r²SCAN+U+rVV10 gives RbWOBr4 (space group C2/m) a V_zz at the O nucleus of 1.14 ×10²¹ V/m², an electric field gradient asymmetry η at the oxygen nucleus of 0.48, an unsigned quadrupole coupling constant (QCC) of O of 0.707 MHz and a highest ν_NQR(O) of 0.203 MHz.

r2SCAN predicts that SrMg2Ge2 (space group I4/mmm) has an optical absorption per unit volume of a small spherical particle in water between 400 and 700 nm of 12 μm²/μm³ and an optical absorption per unit volume of a small spherical particle in water between 700 and 1350 nm of 2.9 μm²/μm³.